DFT results

We ran rev-vdW-DF2//r2SCAN+rVV10 on the etch step (*O)2SiF(OH) + HF(g) + NH3(g) → (*O)2SiF2 + H2O(g) + NH3(g) (HF replacing OH, with NH3 as the proton's relay) on α-quartz SiO2(0001) with 9.7 geminal silanols per nm² (1.44 nm² cell) (remark: r2SCAN+rVV10 missed its lab check on barriers; a higher saddle may lie on the way; the saddle covers only a later part of the step; the saddle may be that of another motion) and found that its E$_{TS}$ (relative to separated reactants) is -0.55 eV.
We ran rev-vdW-DF2//r2SCAN+rVV10 on the reaction [C4H10O3P]H* + Ru(EtCp)2 → [C4H10O3P]Ru(EtCp)* + EtCpH (Ru(EtCp)2 = bis(ethylcyclopentadienyl)ruthenium) at a full inhibitor layer of butylphosphonic acid (bound by BuPO3H2 → PC4H10O3* + ½ H2; 5.7 per nm²) on clean Ru(0001) surface (supercell area of 1.57 nm²) (remark: not checked against measurements; from a constrained structure, not a true saddle; the reference layer relaxed to a lower form) and found that its apparent activation energy relative to the separated reactants is 7.08 eV and its activation energy from the adsorbed state is 7.68 eV.